First-principles data

α-ZrSi (space group Pnma, orthorhombic)
functional: r2SCAN
300 K resistivity of 8-nm-wide square nanowires from r2SCAN, corrected for spin-orbit interaction where applicable: 54.4 μΩ cm
Drude relaxation time at 300 K (r2SCAN, with any spin-orbit correction): 30.6 fs
phonon-limited resistivity at 77 K from the Ziman formula (r2SCAN, including any spin-orbit correction): 1.94 μΩ cm
plasma energy ħω_p calculated with r2SCAN, including any SOC shift: 2.85 eV
r2SCAN phonon-limited temperature coefficient of resistivity α at 300 K with any correction for spin-orbit coupling: 0.402 % per K
ratio of the resistivity along the least conductive direction to that along the most conductive: 1.07